First-principles data

r2SCAN+rVV10 gives a (100) slab of CaMg2Cu4 (I4/mmm) (thickness t = 13.1 Å) (remark: doubtful: it includes the strain energy of another functional's geometry) a surface formation energy of 1.4 J/m2.